DFT results

SiCl* ⟶ Cl* + Si* dissociation on the Si-terminated (111) facet of NiSi$_2$ by harmonic transition-state theory on rev-vdW-DF2 (remark: this method missed its lab check on barriers; the barrier may be too low, as DFT didn't follow the whole path) -> log₁₀ of the forward rate constant k$_f$ (s⁻¹) at 200 °C 9.0, log₁₀ of the forward rate constant k$_f$ (s⁻¹) at 300 °C 9.6, log₁₀ of the forward rate constant k$_f$ (s⁻¹) at 400 °C 10.1, lg(k$_{rev}$/s⁻¹) at 300 °C, site-normalised, unit coverages 5.1
the reaction RuCl2(CO)3* + AlCl2* → RuCl(CO)3* + AlCl3* on Al-terminated RuAl(100) by harmonic transition-state theory on optB88-vdW//rev-vdW-DF2 (remark: the same calculation in rev-vdW-DF2 missed its lab check on barriers; no saddle, as the path falls straight to the products) -> log10(k$_f$/s⁻¹) at 200 °C, per site at unit coverages 11.7, log10(k$_f$/s⁻¹) at 300 °C, per site at unit coverages 11.8, log10(k$_f$/s⁻¹) at 400 °C, per site at unit coverages 11.9, lg(k$_{rev}$/s⁻¹) at 300 °C, site-normalised, unit coverages 3.2
the reaction Ru(acac)2(CO)2* → Ru(CH3C(O)CHC(CH2)O)(acac)(CO)2* + H* on Ru(0001) precovered with 1.3 acac per nm², 1.59 nm² cell, acac: acetylacetonate by harmonic transition-state theory on RPBE//rev-vdW-DF2 (remark: the barrier may be too high, as the path starts above the reactants' lowest state; may be too fast, as any rise to the separated fragments isn't counted; the reactant is unbound in this method, so this means little) -> log₁₀ of the forward rate constant k$_f$ (s⁻¹) at 200 °C 12.2, log₁₀ of the forward rate constant k$_f$ (s⁻¹) at 300 °C 12.4, log₁₀ of the forward rate constant k$_f$ (s⁻¹) at 400 °C 12.6
dissociation of adsorbed SiBr$_3$I into SiBr$_3$* and I* on Si-terminated C54 TiSi$_2$(111) by harmonic transition-state theory on optB88-vdW//rev-vdW-DF2 (remark: the same calculation in rev-vdW-DF2 missed its lab check on barriers) -> log₁₀ of the forward rate constant k$_f$ (s⁻¹) at 200 °C 10.8, log₁₀ of the forward rate constant k$_f$ (s⁻¹) at 300 °C 11.1, log₁₀ of the forward rate constant k$_f$ (s⁻¹) at 400 °C 11.3, lg(k$_{rev}$/s⁻¹) at 300 °C, site-normalised, unit coverages 0.3, log10 γ at 300 °C, γ = reaction probability per gas-surface collision -1.0
the reaction IrCp(CO)2* + H* → Ir(CO)2* + CpH* on Al/Ir-terminated IrAl(110) by harmonic transition-state theory on r2SCAN+rVV10//rev-vdW-DF2 (remark: the same calculation in rev-vdW-DF2 missed its lab check on barriers; a much lower path may exist; DFT didn't follow the whole path) -> log10(k$_f$/s⁻¹) at 200 °C, per site at unit coverages -7.7, log10(k$_f$/s⁻¹) at 300 °C, per site at unit coverages -4.0, log10(k$_f$/s⁻¹) at 400 °C, per site at unit coverages -1.5, lg(k$_{rev}$/s⁻¹) at 300 °C, site-normalised, unit coverages -5.5
the reaction Ir(cyclo[CH2CHCHCHCHCH])(MeCp)* → Ir(MeCp)* + cyclo[CH2CHCHCHCHCH]* on Ir(211) by harmonic transition-state theory on optB88-vdW//rev-vdW-DF2 (remark: the same calculation in rev-vdW-DF2 missed its lab check on barriers; a pose with a barely broken bond is lower; an earlier saddle may be higher) -> log₁₀ of the forward rate constant k$_f$ (s⁻¹) at 200 °C 12.9, log₁₀ of the forward rate constant k$_f$ (s⁻¹) at 300 °C 12.9, log₁₀ of the forward rate constant k$_f$ (s⁻¹) at 400 °C 12.8
the reaction WCl6* + B* → WCl5* + BCl* on W(110) by harmonic transition-state theory on rev-vdW-DF2 (remark: this method missed its lab check on barriers; only an estimate, as no saddle converged; further bonds break past the saddle) -> log10(k$_f$/s⁻¹) at 200 °C, per site at unit coverages 5.8, log10(k$_f$/s⁻¹) at 300 °C, per site at unit coverages 7.1, log10(k$_f$/s⁻¹) at 400 °C, per site at unit coverages 7.9, lg(k$_{rev}$/s⁻¹) at 300 °C, site-normalised, unit coverages -22.7
CH$_2$CHCHCHCHCHCC* dissociation into CHCHCHCC* and CH$_2$CHCH* on Cu(111) by harmonic transition-state theory on rev-vdW-DF2 (remark: this method missed its lab check on barriers) -> log₁₀ of the forward rate constant k$_f$ (s⁻¹) at 200 °C -4.5, log₁₀ of the forward rate constant k$_f$ (s⁻¹) at 300 °C -1.5, log₁₀ of the forward rate constant k$_f$ (s⁻¹) at 400 °C 0.5, lg(k$_{rev}$/s⁻¹) at 300 °C, site-normalised, unit coverages 10.0